Simulation summary

r²SCAN run on excess fluorine atom in a-Mo2C, mean across supercells, equilibrium occupancy θ = 0.5 at the most stable site, ideal F2 gas (remark: not checked against measurements; a site's energy may be too low, if the glass itself settled; a most stable site has a host atom moved to another place, and a lower one may have been missed; a learned potential made the glass) finished: lg(p_gas/bar) at 25 °C = -60.0, lg(p_gas/bar) at 100 °C = -46.1, lg(p_gas/bar) at 400 °C = -21.8